| Compound | Symmetry | System | Method | Result | observed |
|---|---|---|---|---|---|
| Ba3Cu2Zn2Sb4 | P-3m1 | - | r2SCAN+rVV10 | L* (CIELAB colour) 72; CIELAB a* 3; yellowness (b*) 4; metric chroma C*ab 5 | - |
| CoFeCrO4 | P41 | - | r2SCAN+U | magnetisation μ0M 0.16 T | CoFeCrO4 (spinel, Fd-3m): saturation moment per atom 0.143 μB (4 K) |
| Sc5Fe2Ag | I4/mcm | - | r²SCAN | volume 20.1 Å³/atom | - |
| C13H21NaO4 | P1 | - | r2SCAN+rVV10 | single-crystal elastic constant C11 25.3 GPa; single-crystal elastic constant C12 7.0 GPa; single-crystal elastic constant C13 4.9 GPa; single-crystal elastic constant C22 18.9 GPa; single-crystal elastic constant C23 8.7 GPa; single-crystal elastic constant C33 21.5 GPa | - |
| Sr2Pt4Ge3Si | P-4m2 | - | r²SCAN | 4d-projected local density of states at the Fermi level per eV per strontium atom 0.37; 5d-projected local density of states at the Fermi level per eV per platinum atom 0.31; 4s-projected local density of states at the Fermi level per eV per germanium atom 0.043; 4p-projected local density of states at the Fermi level per eV per germanium atom 0.42; 3p-projected local density of states at the Fermi level per eV per silicon atom 0.34 | - |
| Pd2PtAg5 | Immm | - | r²SCAN | interband part of Im ε(ω) at a photon energy of 0.5 eV 63; interband part of Im ε(ω) at a photon energy of 0.75 eV 40; interband part of Im ε(ω) at a photon energy of 1 eV 29; interband part of Im ε(ω) at a photon energy of 1.25 eV 24; interband part of Im ε(ω) at a photon energy of 1.5 eV 19; interband part of Im ε(ω) at a photon energy of 2 eV 14 | - |
| Ti3Rh2 | P4/mmm | - | r²SCAN | volume 15.1 Å³/atom | - |
| C22H38Cl2O8P2Pt | P-1 | - | r2SCAN+rVV10 | E above hull 172 meV/atom; E_coh 4.43 eV per atom; D_calc 1.92 g/cm^3; energy of formation including the spin-orbit interaction -0.361 eV per atom | - |
| C14H18BrNOS | P2_1 | - | r2SCAN + spin-orbit coupling | valence-band spin-splitting energy 3 meV; conduction-band spin splitting Δc 0.00 meV | - |
| ZrRu6Al5 | Immm | 99Ru Mössbauer effect | r²SCAN | site-averaged isomer shift δIS (rel. to Ru metal) -0.37 mm/s | - |
| MgZn2F6 | P-31m | - | r²SCAN | bulk modulus B0 106 GPa | - |
| C16H14O2S | P-1 | - | r2SCAN+rVV10 | mean C Bader volume 10.6 Å^3; mean H Bader volume 6.7 Å^3; mean O Bader volume 16.1 Å^3; mean S Bader volume 16.1 Å^3 | - |
| LaRuGa5 | P4/mmm | - | r²SCAN | unscreened free-carrier plasma energy ħω_p 4.72 eV; unscreened plasma energy (minimum over polarisation directions) 4.40 eV; first (lowest) plasmon energy 14.28 eV; percentage of solar radiation absorbed by an opaque slab 41 %; luminous transmittance of a 10 nm thick film 23 %; hyperbolic spectral bandwidth Δ(ħω) 0.00 eV | - |
| ordered PdSn0.5Ge0.5 | P2_1/m | - | r²SCAN | formation enthalpy -0.45 eV per atom | - |
| C8H7Cl4N2O2 | P2_1/m | - | r2SCAN+rVV10 | spectral reflectance R(λ) at 450 nm 15 %; spectral reflectance R(λ) at 550 nm 13 %; spectral reflectance R(λ) at 633 nm 11 %; spectral reflectance R(λ) at 650 nm 10 % | - |
| Y2CuP | Amm2 | - | r²SCAN | mean imaginary part of the interband dielectric function from 800 to 2500 nm 15 | - |
| CaCu2Sb2 | I4/mmm | - | r²SCAN | volume 22.0 Å³/atom | - |
| Na3ZrF7 | Cm | - | r²SCAN | hole effective mass at 18° from the normal to the ab plane 5.5 m_e; b-axis hole effective mass 6.1 m_e; hole band mass in a direction inclined at 18° to [100] 12 m_e | - |
| TlAg5Te4 | Immm | - | r2SCAN+rVV10 | real part of the dielectric function at 633 nm 5.5; ε″(633 nm) 5.6 | - |
| La2W2C3 | C2/m | - | r²SCAN | W–C nearest-neighbor distance 2.05 Å; La–C nearest-neighbor distance 2.59 Å | - |
| PdScF6 | P-1 | - | r²SCAN | E above hull 61 meV/atom; E_coh 4.48 eV per atom; D_calc 4.07 g/cm^3 | - |
| Ba3Pt2Au | Cmmm | - | r²SCAN | L* (CIELAB colour) 73; CIELAB a* -1; yellowness (b*) 0.00; metric chroma C*ab 1 | - |
| Sc3Ag2In3 | P-62m | - | r²SCAN | interband part of Im ε(ω) at a photon energy of 3 eV 13; interband part of Im ε(ω) at a photon energy of 5 eV 7.2 | - |
| MgMn2V2O8 | Amm2 | - | r2SCAN+U | me* along c 2.9 m_e; electron effective mass along the b axis 3.2 m_e; electron mass parallel to the a-axis 9.1 m_e | - |
| BaAu5In2 | Immm | - | r²SCAN | volume 23.5 Å³/atom | - |
| Pb4O2SCl2 | C2/m | - | r2SCAN+rVV10 | Pb–O nearest-neighbor distance 2.24 Å; Pb–S nearest-neighbor distance 2.83 Å; Pb–Cl nearest-neighbor distance 3.05 Å | - |
| Bi3O3(AsO4) | R3m | - | r²SCAN | principal EFG component Vzz at the Bi site 58.9 ×10²¹ V/m²; η of the EFG at Bi 1; Bi quadrupolar coupling magnitude 601 MHz; max. NQR freq. (Bi) 91.6 MHz; principal EFG component Vzz at the As site -0.56 ×10²¹ V/m²; η of the EFG at As 0.00 | - |
| V2O3F3 | P1 | - | r2SCAN+U shifted to the HSE06 gap | absorption threshold for vertical transitions at α = 1 μm⁻¹ 2.97 eV; calculated absorption onset relative to the band gap 0.02 eV; absorption threshold for vertical transitions at α = 10 μm⁻¹ 3.06 eV; direct absorption coefficient at 589 nm 0.00 per μm; limiting efficiency of a 0.5-micrometre-thick solar cell based on the direct absorption spectrum 4.9 % | - |
| HfPt9In2 | P4/mmm | - | r²SCAN | mean Hf Bader volume 11.2 Å^3; mean Pt Bader volume 17.4 Å^3; mean In Bader volume 12.9 Å^3 | - |
| olivine-type Cd2GeO4 | - | - | r²SCAN | mean Cd Bader volume 15.0 Å^3; mean Ge Bader volume 8.3 Å^3; mean O Bader volume 14.5 Å^3 | - |
| In3Te | R-3m | - | r2SCAN+rVV10 | formation enthalpy -0.17 eV per atom | - |
| NaAgSnCl4 | Imma | - | r2SCAN+rVV10 | E above hull 62 meV/atom; E_coh 3.13 eV per atom; D_calc 3.49 g/cm^3; energy of formation including the spin-orbit interaction -1.264 eV per atom | - |